Relaxed structures from a DFT study of S on Se's site in free-standing monolayer GeSe (puckered)

They can include metastable forms and reference structures, such as a clean host or a free molecule. Learned potentials proposed many of the starting structures, and made any amorphous part.

A slab (Ge98SSe97, charge -2), relaxed in r2SCAN+rVV10:
196
Lattice="26.3554 0 0 0 32.4311 0 0 0 19" pbc="T T F"
Ge 0 31.923 7.502
Se 1.778 3.395 7.747
Se 24.577 3.389 7.758
Ge -0.002 5.156 8.038
Ge 3.913 4.655 8.241
Ge 22.443 4.652 8.252
Ge 7.439 4.44 8.438
Ge 18.918 4.44 8.449
Ge 7.56 32.186 8.414
Ge 18.796 32.189 8.425
Ge 11.274 4.562 8.478
Ge 15.083 4.562 8.482
Ge -0.002 9.399 8.542
Se 1.893 30.445 8.466
Se 24.461 30.447 8.474
Ge 11.299 32.239 8.488
Ge 15.058 32.24 8.491
Se 5.558 2.702 8.563
Se 20.797 2.701 8.576
Se 9.409 2.809 8.563
Se 16.947 2.809 8.572
Se 13.178 2.85 8.588
Se 1.933 7.708 8.552
Se 24.42 7.707 8.557
Ge 3.837 9.388 8.613
Ge 22.517 9.387 8.62
Ge -0.001 27.682 8.567
Ge 3.784 27.768 8.647
Se 5.71 30.478 8.576
Se 20.647 30.482 8.585
Ge 3.668 32.361 8.605
Ge 22.688 32.363 8.616
Se 9.395 7.513 8.722
Se 13.178 7.506 8.731
Se 16.961 7.512 8.729
Se 5.656 7.595 8.695
Se 20.699 7.593 8.704
Ge 11.286 9.229 8.668
Ge 15.071 9.228 8.671
Ge 7.545 9.283 8.664
Ge 18.811 9.281 8.671
Ge 11.309 27.588 8.655
Ge 15.048 27.588 8.658
Ge 7.546 27.719 8.718
Ge 18.81 27.72 8.725
Ge 22.57 27.769 8.654
Se 9.468 30.491 8.678
Se 13.178 30.529 8.686
Se 16.889 30.493 8.684
Ge -0.001 13.944 8.796
Ge 3.788 13.95 8.818
Ge 22.566 13.949 8.823
Ge -0.001 23.145 8.797
Ge 3.773 23.128 8.814
Ge 22.582 23.129 8.818
Se 9.421 25.89 8.834
Se 16.936 25.891 8.839
Se 1.921 25.981 8.782
Se 24.432 25.981 8.786
Se 1.896 12.223 8.863
Se 5.68 12.23 8.908
Se 20.675 12.23 8.915
Se 24.458 12.223 8.866
Ge 7.566 13.947 8.857
Ge 11.311 13.912 8.868
Ge 15.045 13.912 8.871
Ge 18.79 13.947 8.862
Ge -0.001 18.531 8.871
Ge 3.77 18.532 8.887
Ge 7.536 18.536 8.918
Ge 18.819 18.536 8.922
Ge 22.585 18.532 8.891
Ge 11.297 18.556 8.938
Ge 15.058 18.556 8.939
Ge 7.517 23.123 8.853
Ge 11.287 23.106 8.869
Ge 15.07 23.106 8.871
Ge 18.838 23.124 8.859
Se 13.179 25.849 8.863
Se 5.639 26.007 8.88
Se 20.716 26.008 8.888
Se 9.428 12.195 8.95
Se 13.178 12.168 8.96
Se 16.927 12.195 8.955
Se 1.885 16.8 8.996
Se 5.651 16.8 9.021
Se 9.423 16.81 9.046
Se 16.932 16.81 9.05
Se 20.704 16.8 9.026
Se 24.469 16.8 8.999
Se 1.877 21.405 8.967
Se 5.643 21.377 8.997
Se 9.386 21.382 9.017
Se 13.178 21.363 9.005
Se 16.97 21.382 9.021
Se 20.712 21.377 9.002
Se 24.478 21.405 8.97
Ge 1.374 1.302 9.107
Ge 24.986 1.3 9.12
Se 13.178 16.826 9.059
Se 0.001 5.21 10.582
Se 3.664 5.085 10.71
Se 22.693 5.085 10.72
Se 7.573 0.456 10.848
S 0.012 1.766 10.832
Se 11.304 0.511 10.912
Se 15.049 0.512 10.916
Se 18.781 0.456 10.859
Se 7.458 5.066 10.888
Se 11.269 5.104 10.947
Se 18.897 5.066 10.899
Ge 1.854 6.875 10.949
Ge 9.393 2.204 11.014
Ge 13.176 2.234 11.04
Ge 16.96 2.204 11.022
Se 15.084 5.104 10.951
Ge 24.504 6.874 10.954
Se 0 9.795 11.041
Se 0.001 28.292 10.982
Ge 1.774 30.161 10.967
Ge 24.583 30.16 10.973
Se 3.847 0.201 11.058
Se 22.507 0.2 11.069
Ge 5.559 2.027 11.05
Ge 20.795 2.026 11.063
Ge 5.546 6.756 11.087
Ge 9.338 6.783 11.135
Ge 17.015 6.783 11.142
Ge 20.81 6.756 11.097
Se 11.286 9.73 11.145
Se 15.067 9.73 11.149
Se 3.774 9.822 11.102
Se 7.526 9.78 11.142
Se 18.829 9.78 11.149
Se 22.582 9.823 11.108
Se 7.561 28.277 11.131
Se 11.321 28.264 11.083
Se 15.033 28.265 11.086
Se 18.793 28.277 11.139
Se 3.713 28.503 11.068
Se 22.643 28.503 11.076
Ge 5.601 30.278 11.056
Ge 20.755 30.279 11.065
Ge 13.176 6.808 11.154
Se 0 23.802 11.222
Se 3.754 23.76 11.24
Se 22.602 23.759 11.246
Ge 9.414 29.98 11.166
Ge 13.177 30.002 11.157
Ge 16.94 29.981 11.172
Ge 1.874 11.52 11.288
Ge 5.658 11.525 11.334
Ge 20.697 11.525 11.34
Ge 24.482 11.52 11.291
Se 0 14.446 11.269
Se 3.763 14.449 11.291
Se 22.592 14.449 11.295
Se 7.538 14.465 11.325
Se 11.302 14.456 11.331
Se 15.052 14.457 11.334
Se 18.816 14.465 11.33
Se 0 19.116 11.319
Se 3.747 19.114 11.337
Se 22.609 19.114 11.341
Se 11.278 23.698 11.305
Se 15.077 23.697 11.307
Se 7.503 23.763 11.287
Se 18.851 23.761 11.293
Ge 13.177 25.414 11.347
Ge 1.891 25.538 11.253
Ge 5.631 25.516 11.336
Ge 9.398 25.498 11.311
Ge 16.957 25.497 11.316
Ge 20.724 25.514 11.344
Ge 24.465 25.538 11.257
Ge 13.177 11.44 11.373
Ge 9.419 11.473 11.368
Ge 16.934 11.473 11.374
Ge 1.879 16.177 11.438
Ge 24.477 16.177 11.44
Se 7.513 19.102 11.369
Se 11.286 19.128 11.387
Se 15.068 19.128 11.389
Se 18.842 19.102 11.374
Ge 1.874 20.862 11.425
Ge 24.482 20.862 11.427
Ge 5.644 16.184 11.464
Ge 9.423 16.192 11.487
Ge 13.177 16.19 11.498
Ge 16.931 16.193 11.49
Ge 20.711 16.184 11.469
Ge 5.633 20.848 11.453
Ge 20.722 20.847 11.458
Ge 9.392 20.853 11.476
Ge 13.177 20.873 11.466
Ge 16.962 20.852 11.48
